Calculated properties

crystal & system & functional & remark & result \\
\hline
a Si vacancy with added H near the interface of Si3N4 on Si(001) & 3.8 Å into the Si from interface 1 & TASK & one site in one model; one charge is only metastable; the passivant doesn't stay bonded at the defect; includes a wider rearrangement of the stack; its rebonding leaves an atom further out short of a bond; the same calculation in HSE06 missed its lab check & trap energy E$_T$ − E$_V$ for the +3/+2 transition, referenced to the Si valence band -0.65 eV; trap energy E$_T$ − E$_V$ for the +2/+1 transition, referenced to the Si valence band -0.71 eV \\
an O vacancy with added 2 H near the interface of SiO2 on Si(001) (model 3) & 0.3 Å into the Si from interface 1 & HISS & one site in one model; one charge is only metastable; the same calculation in HSE06 missed its lab check & trap energy E$_T$ − E$_V$ for the +2/0 transition, referenced to the Si valence band -0.55 eV; trap energy E$_T$ − E$_V$ for the +1/0 transition, referenced to the Si valence band -1.40 eV \\
interstitial O near the interface of HfO2/SiO2 on Si(001) & 0.9 Å into the amorphous HfO2 from interface 2, the first interface of SiO2 with HfO2, bonded to 1 Hf + 1 O + 1 Si at charge 0, bonded to 1 Hf + 2 Si at charge -2 & HSE06 & one site in one model; one charge is only metastable; includes a wider rearrangement of the stack; the defect moves or rebonds away from this site; not converged with the cell's size; its depth differs with its charge; this method missed its lab check & trap energy E$_T$ − E$_V$ for the 0/-1 transition, referenced to the Si valence band -0.36 eV; E$_{CBM}$(Si) − ε(0/-1) 1.48 eV; (0/-1) charge transition level above the VBM of amorphous SiO$_2$ 3.14 eV; separation between the amorphous SiO$_2$ conduction-band edge and the 0/-1 trap level, E$_C$ − E$_t$ 4.33 eV; (0/-1) charge transition level above the VBM of amorphous HfO$_2$ 2.84 eV; separation between the amorphous HfO$_2$ conduction-band edge and the 0/-1 trap level, E$_C$ − E$_t$ 2.72 eV \\
an O vacancy near the interface of Si2N2O on Si(001) & 1.9 Å into the amorphous Si2N2O from interface 1, at a site bonded to 2 Si & r2SCAN & one site in one model; one charge is only metastable; the same calculation in HSE06 missed its lab check & trap energy E$_T$ − E$_V$ for the +2/0 transition, referenced to the Si valence band -1.04 eV; trap energy E$_T$ − E$_V$ for the +1/0 transition, referenced to the Si valence band -2.23 eV \\